{"compound": "Ga5P2As2Sb", "space_group": "R3m, no. 160", "system": "(11-20) face, 4.1 Å thick film", "method": "PBE", "ionization energy [eV]": 5.27}
{"compound": "ZnCdTe2", "space_group": "P-4m2, no. 115", "method": "bond-order (force field)", "highest zone-centre vibration of the computed cell [cm⁻¹]": 236.5, "energy of mixing from ZnTe and CdTe in the F-43m structure [meV/atom]": 5.563}
{"compound": "sodium manganese(III) oxide (NaMnO2)", "space_group": "P-1, no. 2", "system": "platinum substitutional on manganese (Pt_Mn), sublattice concentration 1/8", "method": "PBE", "lattice constant a [Å]": 2.864, "lattice constant b [Å]": 3.378, "lattice constant c [Å]": 5.561, "mean distance from the doped site to its 4 nearest neighbours [Å]": 2.036, "change in volume per atom [%]": 4.632}
{"compound": "Cu2ClBr", "space_group": "Pmc21, no. 26", "system": "(010) face, 19.8 Å thick film", "method": "PBEsol", "ionization energy [eV]": 5.06}
{"compound": "yttrium oxyselenide (Y2O2Se)", "space_group": "P-3m1, no. 164", "system": "(11-20) face, 3.8 Å thick film", "method": "PBE", "ionization energy [eV]": 4.91}
{"compound": "Sn3N4", "space_group": "P31c", "system": "C substituting for N (site 4 of 4), 1 in 16", "method": "SevenNet-0+D3(BJ) (machine-learned potential)", "substitution energy [eV]": 2.67}
{"compound": "ThCoPb", "space_group": "P-62m, no. 189", "method": "PET-OMat-S (machine-learned potential)", "shear modulus (Hill average) [GPa]": 38.42, "Young's modulus (Hill average) [GPa]": 102.6, "elastic constant C11 [GPa]": 143.5, "elastic constant C12 [GPa]": 77.71, "elastic constant C13 [GPa]": 85.44, "elastic constant C33 [GPa]": 146.7}
{"compound": "YInN2", "space_group": "P4/mmm, no. 123", "method": "PBE", "remark": "doubtful: it includes the strain energy of another functional's geometry", "energy of formation [eV/atom]": -0.70}
{"compound": "AcH2", "space_group": "Fm-3m", "method": "r2SCAN", "lattice constant a [Å]": 5.919, "expt.": "a = 5.67 Å (fcc)"}
{"compound": "Zn4ZrSnSiGeN8", "space_group": "P1, no. 1", "method": "GLLB-SC", "mean electron mass [m_e]": 0.28}
{"compound": "Sn2S3Te", "space_group": "P3m1, no. 156", "system": "neutral tellurium-on-tin antisite (Te_Sn) (next to 3 S and 3 Te), 24-atom simulation cell", "method": "r2SCAN+D3(BJ)", "remark": "doubtful", "density of states within about 0.4 eV of the Fermi level [states/eV per atom]": 0.171}
{"compound": "Mn2CdSi", "space_group": "P4/mmm, no. 123", "method": "PBEsol", "density of states within about 0.2 eV of the Fermi level [states/eV per atom]": 0.562, "mean Fermi velocity [10⁵ m/s]": 3.843, "spin polarisation near the Fermi level [%]": -39.17, "largest spin moment on one atom [μB]": 2.187}